Computed values

Ti2AuAg3 (P4mm)
functional: DFT-PBEsol
lowest optical phonon at the zone centre (negative if imaginary): 78.84 cm⁻¹

graphite (carbon) (P6₃/mmc), +3.6% shear strain between [11-20] and [0001]
functional: r2SCAN+rVV10
mean distance to the nearest neighbour: 1.418 Å
shortest distance from C to its first shell of neighbours: 1.418 Å
longest distance from C to its first shell of neighbours: 1.418 Å

In4Sb3P (Cm)
functional: DFT-r2SCAN
energy of formation: -0.23 eV per atom

TiIrRhIn (I-4m2)
functional: MACE-MPA-0 (machine-learned potential)
energy of formation: -0.62 eV per atom

MgCuAl (Imma)
functional: DFT-r2SCAN
volume: 15.6 Å³ per atom

stannite copper cadmium tin sulfide, +1.2% uniaxial strain along [100]
functional: PET-MAD-S 1.6 (machine-learned potential)
volume: 21.3 Å³ per atom

SrMgO₂ (P4/nmm)
functional: DFT-PBEsol
remark: without LO-TO splitting
top optical phonon: 621 cm⁻¹

Ga₂S₂Se (I4₁md)
functional: DFT-r2SCAN
remark: without LO-TO splitting
top optical phonon: 395 cm⁻¹